DFT results

C14H13F3O5 in P-1; r2SCAN+rVV10 shifted to the HSE06 gap; direct-transition absorption onset at α = 1 × 10⁴ cm⁻¹ 4.96 eV; theoretical absorption edge offset above Eg 0.02 eV; direct-transition absorption onset at α = 10 × 10⁴ cm⁻¹ 5.11 eV; α_dir(589 nm) 0.00 per μm; ideal solar cell efficiency η (thickness L = 0.5 μm, direct absorption) 0.0 %